Computed values

Lu₄Pb₂C (space group #139) was studied in r²SCAN, where its crystal density equals 10.97 g/cc, its energy above the lowest-energy combination of other phases equals -57 meV atom⁻¹, its E_coh per atom equals 5.08 eV/atom and its total density of states (TDOS) at EF equals 0.06 per eV per atom. Within r²SCAN, In2TeSe (space group R3m) is found to have a crystal density of 5.31 g/cc, an energy above the lowest-energy combination of other phases of 20 meV atom⁻¹ and an E_coh per atom of 2.96 eV/atom. Ca₂ZrO₄ (space group #55) was studied in r²SCAN, where its crystal density equals 4.22 g/cc, its energy above the lowest-energy combination of other phases equals -7 meV atom⁻¹ and its E_coh per atom equals 6.53 eV/atom. Ti2Ni-type Mg₂Pd was studied in r²SCAN, where its crystal density equals 4.77 g/cc, its energy above the lowest-energy combination of other phases equals -4 meV atom⁻¹, its E_coh per atom equals 3.04 eV/atom and its total density of states (TDOS) at EF equals 0.37 per eV per atom. AuSc₇B₂₄O₄₈ (space group #5) was studied in r²SCAN, where its crystal density equals 2.84 g/cc, its energy above the lowest-energy combination of other phases equals 57 meV atom⁻¹ and its E_coh per atom equals 6.70 eV/atom. Within r2SCAN+rVV10, Bi2Te3-type In2Te3 (space group R-3m) is found to have a crystal density of 6.57 g/cc, an energy above the lowest-energy combination of other phases of 50 meV atom⁻¹, an E_coh per atom of 2.93 eV/atom and a total density of states (TDOS) at EF of 0.22 per eV per atom. When In2Te3 (F-43m) is measured, the cohesive energy is 2.72 eV per atom (heats of formation). When In2Te3 (β, sphalerite, F-43m) is measured, the density is 5.73 g/cm³. Within r²SCAN, HfRuGe (space group #189) is found to have a crystal density of 12.04 g/cc, an energy above the lowest-energy combination of other phases of 20 meV atom⁻¹, an E_coh per atom of 6.31 eV/atom and a total density of states (TDOS) at EF of 0.36 per eV per atom. Within r2SCAN+rVV10, SnS₃ (space group #11) is found to have a crystal density of 3.66 g/cc, an energy above the lowest-energy combination of other phases of 182 meV atom⁻¹ and an E_coh per atom of 3.38 eV/atom. Within BEEF-vdW, RbAg₃Al₂ (space group #63) is found to have a crystal density of 5.26 g/cc, an energy above the lowest-energy combination of other phases of -23 meV atom⁻¹ and a total density of states (TDOS) at EF of 0.30 per eV per atom. HoTl (space group #221) was studied in r²SCAN, where its crystal density equals 11.63 g/cc, its energy above the lowest-energy combination of other phases equals 18 meV atom⁻¹ and its total density of states (TDOS) at EF equals 0.71 per eV per atom. Within r²SCAN, RuSi₂ (space group #64) is found to have a crystal density of 6.25 g/cc, an energy above the lowest-energy combination of other phases of -47 meV atom⁻¹ and an E_coh per atom of 5.78 eV/atom. Within r²SCAN, CuBe₂ (space group #227) is found to have a crystal density of 5.11 g/cc, an E_coh per atom of 3.98 eV/atom and a total density of states (TDOS) at EF of 0.143 per eV per atom. Within optB86b-vdW, HfZrSeS5 (space group Pm) is found to have a crystal density of 5.00 g/cc and an energy above the lowest-energy combination of other phases of 5 meV atom⁻¹. YRh₆As₄ (space group #187) was studied in r²SCAN, where its crystal density equals 9.77 g/cc, its energy above the lowest-energy combination of other phases equals 6 meV atom⁻¹, its E_coh per atom equals 5.14 eV/atom and its total density of states (TDOS) at EF equals 0.49 per eV per atom. Within r2SCAN+U, BaCoTeO₆ (space group #149) is found to have a crystal density of 5.38 g/cc and an energy above the lowest-energy combination of other phases of 3 meV atom⁻¹. Sr₇PbAl₁₆Si₁₆O₆₄ (space group #147) was studied in r²SCAN, where its crystal density equals 3.18 g/cc, its energy above the lowest-energy combination of other phases equals 7 meV atom⁻¹ and its E_coh per atom equals 6.38 eV/atom. Within HSEsol, Pb₁₅ZnTe₁₆ (space group #160) is found to have a crystal density of 8.15 g/cc. Within r2SCAN+rVV10, Ca₄Sb₂Te (space group #122) is found to have a crystal density of 4.19 g/cc, an energy above the lowest-energy combination of other phases of -21 meV atom⁻¹ and an E_coh per atom of 3.86 eV/atom. Within r2SCAN+rVV10, Mg3HgS4 (space group P-43m) is found to have a crystal density of 3.59 g/cc, an energy above the lowest-energy combination of other phases of 57 meV atom⁻¹ and an E_coh per atom of 3.59 eV/atom. BaAlBO₄ (space group #146) was studied in r²SCAN, where its crystal density equals 4.20 g/cc and its E_coh per atom equals 6.40 eV/atom. Within r²SCAN, Zr₈C₂O (space group #12) is found to have a crystal density of 6.40 g/cc, an energy above the lowest-energy combination of other phases of 62 meV atom⁻¹, an E_coh per atom of 6.68 eV/atom and a total density of states (TDOS) at EF of 0.48 per eV per atom. Ce2Mo2C3 (space group C2/m) was studied in r²SCAN, where its crystal density equals 7.94 g/cc, its energy above the lowest-energy combination of other phases equals -41 meV atom⁻¹, its E_coh per atom equals 6.37 eV/atom and its total density of states (TDOS) at EF equals 0.66 per eV per atom. NaReO4 (space group I41/a) was studied in r2SCAN+rVV10, where its crystal density equals 5.68 g/cc, its energy above the lowest-energy combination of other phases equals -192 meV atom⁻¹ and its E_coh per atom equals 5.42 eV/atom. As measured, it has a density of 5.39 g/cm³. Tb₅Se₆ (space group #12) was studied in r2SCAN+rVV10, where its crystal density equals 7.46 g/cc, its energy above the lowest-energy combination of other phases equals 14 meV atom⁻¹ and its total density of states (TDOS) at EF equals 0.30 per eV per atom. Within r2SCAN+rVV10, Ba3In4Bi4 (space group C2/m) is found to have a crystal density of 6.72 g/cc, an energy above the lowest-energy combination of other phases of 48 meV atom⁻¹, an E_coh per atom of 3.14 eV/atom and a total density of states (TDOS) at EF of 0.03 per eV per atom. Within r2SCAN+rVV10, CuBe₂GaTe₄ (space group #82) is found to have a crystal density of 5.58 g/cc, an energy above the lowest-energy combination of other phases of 13 meV atom⁻¹ and an E_coh per atom of 3.48 eV/atom. Within r²SCAN, TaP (space group #225) (spin-unpolarized) is found to have a crystal density of 10.98 g/cc, an E_coh per atom of 6.12 eV/atom and a total density of states (TDOS) at EF of 0.652 per eV per atom. Measurements on TaP (tetragonal, I41md) find a density of 11.15 g/cm³. Within r²SCAN, cubic CdO₂ (space group #205) is found to have a crystal density of 6.39 g/cc and an E_coh per atom of 2.92 eV/atom. Sr23MgNi24O72 (space group P1) (no spin) was studied in r2SCAN+U, where its crystal density equals 5.30 g/cc. YSc₃O₆ (space group #73) was studied in r²SCAN, where its crystal density equals 4.20 g/cc, its energy above the lowest-energy combination of other phases equals 29 meV atom⁻¹ and its E_coh per atom equals 7.16 eV/atom. MgTi₃N₄ (space group #65) was studied in r²SCAN, where its crystal density equals 4.87 g/cc, its energy above the lowest-energy combination of other phases equals -2 meV atom⁻¹, its E_coh per atom equals 6.13 eV/atom and its total density of states (TDOS) at EF equals 0.31 per eV per atom. PrPd₃Au₂ (space group #191) was studied in r²SCAN, where its crystal density equals 12.26 g/cc, its energy above the lowest-energy combination of other phases equals 25 meV atom⁻¹ and its total density of states (TDOS) at EF equals 0.43 per eV per atom.